DFT results

compound & system & method & remark & density of atomic contacts across the interface between film-side N and electrode-side C [per nm²] & shortest distance from a film nitrogen atom to an electrode carbon atom [Å] & average length of interfacial contacts between N atoms of the film and C atoms of the electrode [Å] & density of atomic contacts across the interface between film-side Sc and electrode-side C [per nm²] & shortest distance from a film scandium atom to an electrode carbon atom [Å] & average length of interfacial contacts between Sc atoms of the film and C atoms of the electrode [Å] \\
\hline
zero-bias junction of w-Al0.67Sc0.33N(0001) with C-terminated TaC(111) on both sides & 8 cation planes thick, ordered alloy with zigzag chains of the rarer cation, rock-salt TaC strained to fit the film, abrupt single-domain model, at the interface that the polarization points away from & r2SCAN+rVV10 & not checked against measurements & 10.9 & 1.44 & 1.45 & 10.9 & 2.34 & 2.34 \\